GaPdBa (space group P2$_1$3, no. 198); DFT (PBEsol); atomic volume 26 Å³/atom
ZnCaPbS$_3$ (space group Cmcm, no. 63); SevenNet-0 (machine-learned potential); atomic volume 24 Å³/atom
Sr4SeTe3 (space group Cmmm); DFT (PBEsol); atomic volume 35 Å³/atom
ZnInLaSe$_3$ (space group P2$_1$/m, no. 11); DFT (PBEsol); atomic volume 29 Å³/atom
MgSrGe$_3$ (space group Cmcm, no. 63); DFT (PBEsol); atomic volume 23 Å³/atom
Al$_3$Cr (space group P6$_3$/mmc, no. 194); TM; atomic volume 14 Å³/atom
Mg2CuInS4 (space group I-42m); PET-OMat-S (machine-learned potential); atomic volume 22 Å³/atom
Sc$_3$As$_2$Se (space group Immm, no. 71); DFT (PBEsol); atomic volume 20 Å³/atom